{"formula": "rhombohedral LiBaSnTaO6", "sg": "R3", "xc": "r²SCAN", "volumetric mass density [g/cm^3]": 6.85, "energy relative to the most stable decomposition products [meV per atom]": 93, "cohesive energy (E_coh) [eV per atom]": 5.82}
{"formula": "Ca5Pd2Au", "sg": "I4/mcm", "xc": "r²SCAN", "volumetric mass density [g/cm^3]": 4.76, "energy relative to the most stable decomposition products [meV per atom]": -4, "cohesive energy (E_coh) [eV per atom]": 3.39, "D(EF) [per eV per atom]": 0.62}
{"formula": "Os2Be2AlSi", "sg": "C2", "xc": "r²SCAN", "volumetric mass density [g/cm^3]": 10.72, "cohesive energy (E_coh) [eV per atom]": 5.73, "D(EF) [per eV per atom]": 0.917}
{"formula": "hexagonal AlC8", "sg": "P6/mmm", "xc": "r²SCAN", "volumetric mass density [g/cm^3]": 1.71, "energy relative to the most stable decomposition products [meV per atom]": 364, "cohesive energy (E_coh) [eV per atom]": 6.85, "D(EF) [per eV per atom]": 0.24}
{"formula": "trigonal RbTl3V2O7", "sg": "P3m1", "xc": "r²SCAN", "volumetric mass density [g/cm^3]": 6.22, "energy relative to the most stable decomposition products [meV per atom]": 47, "cohesive energy (E_coh) [eV per atom]": 4.76}
{"formula": "La4SnSb2", "sg": "I-42d", "xc": "r²SCAN", "volumetric mass density [g/cm^3]": 6.53, "energy relative to the most stable decomposition products [meV per atom]": 5, "cohesive energy (E_coh) [eV per atom]": 4.64, "D(EF) [per eV per atom]": 1.02}
{"formula": "tetragonal NaHf2Ta2Al13Si", "sg": "P4/nmm", "xc": "GGA-PBEsol", "volumetric mass density [g/cm^3]": 5.86, "energy relative to the most stable decomposition products [meV per atom]": 13, "D(EF) [per eV per atom]": 0.20}
{"formula": "rhombohedral Ba2MgTeO6", "sg": "R-3m", "xc": "r²SCAN", "volumetric mass density [g/cm^3]": 6.19, "energy relative to the most stable decomposition products [meV per atom]": 19, "cohesive energy (E_coh) [eV per atom]": 5.01}
{"formula": "YbO", "sg": "Fm-3m", "xc": "r²SCAN", "volumetric mass density [g/cm^3]": 11.56, "cohesive energy (E_coh) [eV per atom]": 5.61, "D(EF) [per eV per atom]": 0.509}
{"formula": "K2SiTeO6", "sg": "R3", "xc": "r2SCAN+rVV10", "volumetric mass density [g/cm^3]": 4.11, "energy relative to the most stable decomposition products [meV per atom]": 64, "cohesive energy (E_coh) [eV per atom]": 4.62}
{"formula": "trigonal Pa2C", "sg": "P-3m1", "xc": "r²SCAN", "volumetric mass density [g/cm^3]": 13.06, "energy relative to the most stable decomposition products [meV per atom]": 179, "cohesive energy (E_coh) [eV per atom]": 6.99, "D(EF) [per eV per atom]": 1.43}
{"formula": "TaAg55Al8", "sg": "P4/mmm", "xc": "r²SCAN", "volumetric mass density [g/cm^3]": 9.64, "energy relative to the most stable decomposition products [meV per atom]": 44, "cohesive energy (E_coh) [eV per atom]": 3.04, "D(EF) [per eV per atom]": 0.28}
{"formula": "tetragonal BaScON", "sg": "P4/nmm", "xc": "r²SCAN", "volumetric mass density [g/cm^3]": 5.26, "cohesive energy (E_coh) [eV per atom]": 5.82}
{"formula": "cubic Ta4Ni25", "sg": "I-43m", "xc": "r²SCAN", "volumetric mass density [g/cm^3]": 11.03, "energy relative to the most stable decomposition products [meV per atom]": 72, "cohesive energy (E_coh) [eV per atom]": 5.22, "D(EF) [per eV per atom]": 1.10}
{"formula": "trigonal Ca3La2Ni7", "sg": "P-3m1", "xc": "r2SCAN+rVV10", "volumetric mass density [g/cm^3]": 6.50, "energy relative to the most stable decomposition products [meV per atom]": 156, "cohesive energy (E_coh) [eV per atom]": 4.16, "D(EF) [per eV per atom]": 0.46}
{"formula": "Na8Ba3SrMg4(PO4)8", "sg": "P-3", "xc": "r²SCAN", "volumetric mass density [g/cm^3]": 3.82, "energy relative to the most stable decomposition products [meV per atom]": 2, "cohesive energy (E_coh) [eV per atom]": 5.33}